We ran transition-state theory on r²SCAN+rVV10 on the reaction O-H* + Ru(C6H6)(chd) → O-Ru(C6H6)(chd·H)* (Ru(C6H6)(chd) = (benzene)(1,3-cyclohexadiene)ruthenium) at a full inhibitor layer of acetic acid (bound by AcOH + OH* → C2H3O2* + H2O; 3.4 per nm²), less one molecule per cell, on amorphous SiO2 with 4.1 OH per nm² (1.45 nm² cell, gas at 10 Pa) (remark: not checked against measurements; a spectator ligand has slipped on or left its metal; an unconfirmed saddle; one patch of a glass that a learned potential made; the slab has a lower form; with estimated vibrations) and found that its E$_{a}$(from adsorbed state, 250 °C) in the Arrhenius rate law is 1.56 eV, its log₁₀ of the Arrhenius prefactor for the surface reaction starting from the adsorbed state, in s⁻¹, at 250 °C is 12.5, its log10 of the rate constant from the adsorbed state in s⁻¹ at 250 °C is -2.5, its log10(k$_{rev}$/s⁻¹) at 250 °C is 8.5 and its log10(r$_{fwd}$ / s⁻¹) per site at 250 °C, reverse reaction neglected is -10.2. When the reaction Hf(NEtMe)4 → C12H31HfN4* + H* (by C-H scission; Hf(NEtMe)4 = tetrakis(ethylmethylamido)hafnium) at a full inhibitor layer of pyridine (bound by pyridine → pyridine*; 2.5 per nm²), less one molecule per cell, on bare Ru(0001) slab (1.57 nm² slab cell, gas phase at 10 Pa) is calculated with transition-state theory on optB88-vdW//r²SCAN+rVV10 (remark: not checked against measurements; with estimated vibrations), the E$_{a}$(from adsorbed state, 250 °C) in the Arrhenius rate law is 0.72 eV, the log10 of the rate constant from the adsorbed state in s⁻¹ at 250 °C is 2.8, the log10(k$_{rev}$/s⁻¹) at 250 °C is 8.6 and the log10 of the reaction probability at 250 °C is -5.0. We ran transition-state theory on r²SCAN+rVV10 on the reaction [C4H10N]* + MoCl5 → Cl* + [C4H10N]MoCl4 at a full inhibitor layer of butylamine (bound by BuNH2 → C4H10N* + ½ H2; 6.1 per nm²) on bare W(110) slab (1.48 nm² slab cell, gas phase at 10 Pa) (remark: not checked against measurements; each molecule is taken to wait as the bound ion; from a constrained structure, not a true saddle; the adsorbed precursor is ionized, so this holds only at about one per cell; the top may be a constrained point on the way into the layer; with estimated vibrations) and found that its E$_{a}$(from adsorbed state, 400 °C) in the Arrhenius rate law is 1.63 eV, its log₁₀ of the Arrhenius prefactor for the surface reaction starting from the adsorbed state, in s⁻¹, at 400 °C is 12.2 and its log10 of the rate constant from the adsorbed state in s⁻¹ at 400 °C is 0.0. When the reaction [C2F3O2]* + Mo(CO)6 → [C2F3O2]Mo(CO)5* + CO at a full inhibitor layer of CF3COOH (bound by CF3COOH + NH2* → C2O2F3* + NH3; 3.4 per nm²) on amorphous Si3N4 with 4.3 NH2 and 4.3 NH per nm² (1.16 nm² cell, gas at 10 Pa) is calculated with transition-state theory on rev-vdW-DF2//r²SCAN+rVV10 (remark: not checked against measurements; its edge-sharing tetrahedra may be unusually reactive; one patch of a glass that a learned potential made; the slab has a lower form; with estimated vibrations), the E$_{a}$(from adsorbed state, 250 °C) in the Arrhenius rate law is 1.37 eV, the log10 of the rate constant from the adsorbed state in s⁻¹ at 250 °C is -0.5, the log10(k$_{rev}$/s⁻¹) at 250 °C is 10.3 and the log10 of the reaction probability at 250 °C is -14.2. We ran transition-state theory on rev-vdW-DF2//r²SCAN+rVV10 on the reaction MoOCl4 → MoOCl3* + Cl* on clean (100) surface of TiN (1.16 nm² slab cell, gas phase at 10 Pa) (remark: this method missed its lab check on sticking probabilities; other bonds change too; the adsorbed molecule has a nearly broken bond) and found that its E$_{a}$(from adsorbed state, 250 °C) in the Arrhenius rate law is 0.57 eV, its log10 of the rate constant from the adsorbed state in s⁻¹ at 250 °C is 7.0 and its log10(r$_{fwd}$ / s⁻¹) per site at 250 °C, reverse reaction neglected is 4.2. We ran transition-state theory on HSE06-D3(BJ)//r²SCAN+rVV10 on the reaction O-H* + SnCl4 → O-SnCl3* + HCl on amorphous Al2O3 with 7.2 OH per nm² (1.11 nm² cell, gas at 10 Pa) (remark: r2SCAN+rVV10 missed its lab check on sticking probabilities; one patch of a glass that a learned potential made; other bonds change too; the products lie above the transition state; the slab has a lower form) and found that its E$_{a}$(from adsorbed state, 250 °C) in the Arrhenius rate law is 0.52 eV, its log10 of the rate constant from the adsorbed state in s⁻¹ at 250 °C is 6.5 and its log10 of the reaction probability at 250 °C is 0.0. When the reaction [C2H3O2]* + HfCl4 → Cl* + [C2H3O2]HfCl3* at a full inhibitor layer of acetic acid (bound by AcOH + OH* → C2H3O2* + H2O; 6.7 per nm²), less one molecule per cell, on OH-terminated amorphous HfO$_{2}$ (6.7 OH nm⁻²) (1.19 nm² slab cell, gas phase at 10 Pa) is calculated with transition-state theory on HSE06-D3(BJ)//r²SCAN+rVV10 (remark: not checked against measurements; an unconfirmed saddle; one patch of a glass that a learned potential made; with estimated vibrations), the E$_{a}$(from adsorbed state, 250 °C) in the Arrhenius rate law is 1.57 eV, the log10 of the rate constant from the adsorbed state in s⁻¹ at 250 °C is -2.0 and the log10(r$_{fwd}$ / s⁻¹) per site at 250 °C, reverse reaction neglected is -2.0.